formula; symmetry; case; method; remark; result
ZnInGaO4; R3m, no. 160; Pt_In defect, ordered structure, +1 charge state, defect concentration 1×10²⁰ cm⁻³, electron-phonon scattering neglected; r2SCAN + T-matrix and Boltzmann transport; "this method missed its lab check on dopants that give free carriers; the defect's scattering is probably a little low; the real, disordered material conducts heat much less well"; "mean phonon-defect scattering rate τ⁻¹ at a frequency of 0.5 THz 0.014 ns⁻¹; mean phonon-defect scattering rate τ⁻¹ at a frequency of 1 THz 0.20 ns⁻¹; mean phonon-defect scattering rate τ⁻¹ at a frequency of 1.5 THz 1.0 ns⁻¹; mean phonon-defect scattering rate τ⁻¹ at a frequency of 2 THz 3.4 ns⁻¹; mean phonon-defect scattering rate τ⁻¹ at a frequency of 3 THz 39 ns⁻¹; mean phonon-defect scattering rate τ⁻¹ at a frequency of 4 THz 28 ns⁻¹"
NH3 on clean Cu(110); -; adsorbed as the whole molecule, 0.93 per square nanometre; vdW-DF2; the same calculation in r2SCAN+rVV10 missed its lab check; E_slab+ads − E_slab − E_ads,free -0.68 eV
elementary step Al(CH2CHCH2)(C2H5)* → Al(CH2CHCH2)* + C2H5* on CoAl(110) with mixed Al/Co termination; -; -; r2SCAN+rVV10//rev-vdW-DF2; "this method puts whole depositions too far uphill; the slab's lower magnetic state isn't used"; ΔE_rxn (species adsorbed separately) 0.00 eV
methylated amorphous SiO2 (a model of SiOCH), with 2.8 Si-CH3 and 1.4 OH per nm²; -; "reaction O-H* + Hf(NMe2)4 → O-Hf(NMe2)3* + HNMe2 (Hf(NMe2)4 = tetrakis(dimethylamido)hafnium) at a full inhibitor layer of (dimethylamino)trimethylsilane (bound by SiMe3(NMe2) + H* → SiC3H9* + C2H7N; 0.7 per nm²), 1.45 nm² cell"; ωB97M-V//r2SCAN+rVV10; "not checked against measurements; one patch of a glass that a learned potential made; the slab may have a lower form"; "reaction energy with the products still adsorbed, referenced to the separated reactants -1.73 eV; reaction energy including product desorption, relative to the separated reactants -1.04 eV"
bare TiN(100) facet; -; reaction H2 → H* + H* (dissociative adsorption), lateral cell area of 1.16 nm²; r2SCAN+rVV10; not checked against measurements; "adsorption energy before reaction, E(adsorbed) − E(separated) -0.17 eV; energy of the product relative to the separated reactants 0.59 eV; reaction energy for the lowest-energy site found, from separated reactants to product 0.35 eV"
SiBr2I* → SiBrI* + Br* on the Si-terminated TaSi2(10-12) surface; -; -; RPBE//rev-vdW-DF2; -; E_TS − E_IS, with the adsorbed reactant as initial state 0.28 eV
rutile TiO2; -; As_Ti defect; DD-RSH-CAM; this method missed its lab check; "most positive thermodynamically stable charge state 1 e; lower limit of the stable charge states -1 e"
fluorinated (-111)-oriented slab of monoclinic HfO2 with 18.3 × 10¹⁴ fluorine atoms per cm²; -; reaction Hf* + 4 F* + 3 Sn(acac)2(g) → Hf vacancy + HfF(acac)3(g) + 3 SnF(acac)(g) at a top Hf atom (originally bonded to already come out onto the surface, 6.3 Å from its site, and has 6 F), rebuilt surface, 1.31 nm² simulation cell; ωB97M-V//r2SCAN+rVV10; "r2SCAN+rVV10 missed its lab check on which materials etch; the surface has many rebuilt forms, and lower ones may exist; the surface is metastable, as it has a lower form"; overall reaction energy per removed atom 1.94 eV
clean GaAs(001)-c(4×4)α; -; "reaction CBr4(g) → CBr3* + Br* (dissociative adsorption; CBr3 goes to the As atom and Br to the Ga atom) at the two atoms of one dimer (bare Ga and bare As), the dimer is the middle one of its block, 1.28 nm² cell"; transition-state theory on HSE06-D3(BJ)//r2SCAN+rVV10; r2SCAN+rVV10 missed its lab check on barriers; "base-10 logarithm of the per-site rate (s⁻¹, per free site) of barrier crossing from the gas at 1 Torr and 400 °C 4.0; base-10 logarithm of the per-site rate (s⁻¹, per free site) of barrier crossing from the gas at 1 Torr and 550 °C 3.6; base-10 logarithm of the per-site rate (s⁻¹, per free site) of barrier crossing from the gas at 1 Torr and 700 °C 3.3; log10 k_ads→TS (k in s⁻¹) at 400 °C 8.6; log10 k_ads→TS (k in s⁻¹) at 550 °C 9.3; log10 k_ads→TS (k in s⁻¹) at 700 °C 9.9"
polar orthorhombic Hf0.75Zr0.25O2 (S.G. 29, Pca21), 1.56% O site vacancies, uncompensated; -; fully relaxed, one Hf24Zr8O63 SQS, uniform switching through the tetragonal P4_2/nmc structure; PBEsol; not checked against measurements; "polarization switching barrier 68.2 meV per formula unit; energy difference between the reversed and initial states at fixed dopant positions 0.8 meV per formula unit; switched charge density along c divided by two (P_s) 55.1 μC cm⁻²"
Ru; P6_3/mmc, no. 194; Cl at a vacancy trap site, Cl at a site neighboring 9 Ru; r²SCAN; rough, from a coarse k-mesh; relaxation volume 4.4 Å³
2H-MoSe2; P6_3/mmc, no. 194; W_Mo defect, atoms exchanged with reservoirs of the pure elements; rev-vdW-DF2 with HSE06 band edges; not checked against measurements; "formation energy (E_F = E_g/2) 0.37 eV; most stable charge state with the Fermi level at midgap 0.00 e"
Mo_B in free-standing monolayer h-BN; -; -; dielectric-dependent range-separated hybrid r2SCAN; such values missed their lab check; "(+/0) defect level above the top of the valence band 1.87 eV; (+1/0) transition level referenced to vacuum -5.97 eV"
NH2/H-terminated Si(100)-(2×1) (one of each per dimer, all NH2 on the same side of the dimer row); -; reaction N-H* + GaMe3 → N-GaMe2* + CH4 (first ligand exchange), lateral cell size 1.18 nm²; HSE06-D3(BJ)//r2SCAN+rVV10 with a CCSD(T) cluster correction; r2SCAN+rVV10 missed its lab check on barriers; "E_act (adsorbed reactants → TS) 1.49 eV; energy of the transition state with respect to the infinitely separated reactants 0.43 eV; reverse barrier from the adsorbed products 2.16 eV; overall E_a (max. rise from any state to a later state, incl. desorption) 1.49 eV"
Mo(110) with half a monolayer of O adsorbed at three-fold hollows in a (2×1) pattern; -; "C atom (in CH3O3S; bonded to 3 H and S) of reacted MeSO3H (split into CH3O3S (on Mo) and H (on O)), adsorption density 0.89 nm⁻²"; r2SCAN ΔSCF on r2SCAN+rVV10 geometries; "its lab check passed, but had no case like this; other products may be lower; the hole is probably overscreened in this small cell"; C 1s core-level binding energy (CLBE, Fermi-level reference, aligned to one measured peak) 286.20 eV
Ca3Zr2O7 (Ruddlesden-Popper); -; (001) film at +2% biaxial strain, space group Cmc21; r2SCAN+rVV10; not checked against measurements; "E(strained) − E(stress-free) 135.8 meV per formula unit; mean biaxial stress (negative if compressive) 5.2 GPa"
the reaction CCCCC* → CCCC* + C* on Al/Rh-terminated RhAl(110); -; -; r2SCAN+rVV10//rev-vdW-DF2; the same calculation in rev-vdW-DF2 missed its lab check; E_TS − E_IS, with the adsorbed reactant as initial state 2.09 eV
hydroxylated monoclinic HfO2(-111), with 2.3 terminal OH and 2.3 bridging OH per nm²; -; Hf atom (bonded to 4 N and C, and to 2 O of the surface) of intact adsorbed Hf(NEtMe)4, coverage 0.76 per nm²; r2SCAN+rVV10; -; "smallest bonded Hf–N distance 2.11 Å; distance from Hf to its farthest bonded N neighbor 2.37 Å; hafnium–carbon bond length 2.65 Å; shortest Hf(adsorbate)–O(surface) bond length 2.15 Å; longest adsorbate–surface Hf–O bond 2.28 Å; height above the topmost non-hydrogen atom of the adsorbate-free surface 1.1 Å"
GaSb-I; -; B_Sb defect, defect charge -2, concentration 1e20 cm⁻³, carrier-phonon scattering not included; HSE06 (partly with r2SCAN force constants) + T-matrix and Boltzmann transport; "the same calculation in r2SCAN missed its lab check on dopants that give free carriers; the defect's scattering is probably a little low"; "mean phonon-defect scattering rate τ⁻¹ at a frequency of 0.5 THz 0.048 ns⁻¹; mean phonon-defect scattering rate τ⁻¹ at a frequency of 1 THz 0.89 ns⁻¹; mean phonon-defect scattering rate τ⁻¹ at a frequency of 1.5 THz 12 ns⁻¹; mean phonon-defect scattering rate τ⁻¹ at a frequency of 2 THz 57 ns⁻¹; mean phonon-defect scattering rate τ⁻¹ at a frequency of 3 THz 150 ns⁻¹"
process e⁻ + SnF(OH) → SnF⁻ + OH (DEA, gas phase); -; -; CCSD(T)//ωB97X-D3(BJ); not checked against measurements; 0 K thermochemical threshold energy 3.05 eV
gas-phase WO2Br2 fragmenting into WOBr2 and atomic oxygen; -; -; CCSD(T)//ωB97X-D3(BJ); "not checked against measurements; some of this molecule's thresholds have a large triples correction; a ground state's spin is unsure"; bond dissociation energy at 0 K 7.07 eV
bare W(110) slab; -; full inhibitor layer of pinacolborane (bound by HBpin → BC6H12O2* + ½ H2), 2.7 molecules per nm² in a 1.48 nm² surface cell; RPBE//r2SCAN+rVV10; "r2SCAN+rVV10 missed its lab check on layers' densities and losses; this form may be reached only by further steps"; "layer-averaged reaction energy per molecule 0.43 eV; reaction energy of putting back the most weakly held molecule 1.06 eV"
α-Al2O3; R-3c; Sb on Al's site, charge +1, spin 1/2, about C3 symmetry, nucleus: Al with 6 O at 1.84 to 1.98 Å, 3.25 Å from the atom with the most spin, mean of 3 alike; HSE06; "this charge is never the stable one; the isotropic part lacks core polarization"; "²⁷Al isotropic hyperfine coupling constant -3.30 MHz; ²⁷Al dipolar hyperfine coupling b (A_∥ = a_iso + 2b) 0.47 MHz"
formation of the MoF3⁺/NH2⁻ ion pair in electron collisions with free MoF3(NH2) molecules; -; -; CCSD(T)//ωB97X-D3(BJ); not checked against measurements; 0 K thermochemical threshold energy 11.71 eV